rutile CrO2, (100) surface, film thickness 4.4 Å by DFT-LDA -> density of states within about 0.2 eV of the Fermi energy 0.373 states/eV per atom, spin polarization P close to the Fermi level 100 %, maximum spin magnetic moment on a single atom 2.175 μB